| crystal | space group | case | theory | result |
|---|---|---|---|---|
| CN₄V₅ | R-3m | at 9 gigapascals | DFT-r2SCAN | cell length a 2.882 Å; cell length c 35.30 Å; mass density 6.334 g/cm3; average nearest-neighbor distance 2.024 Å; shortest bond length from N to its first coordination sphere 2.024 Å; longest N bond length in the first coordination shell 2.085 Å |
| C₅Ge₂NbSi₆ | R3m | - | DFT-PBEsol | ΔHf 0.1 eV atom⁻¹ |